CeFeSi (P4/nmm): theory against experiment

Lattice constant a. Calculations give 3.992 Å with DFT-PBEsol and 4.044 Å with DFT-PBE. Experiment gives 4.062 Å (tetragonal, X-ray diffraction).

Lattice constant c. Calculations give 6.568 Å with DFT-PBEsol and 6.688 Å with DFT-PBE. Measurements give 6.752 Å (tetragonal, X-ray diffraction).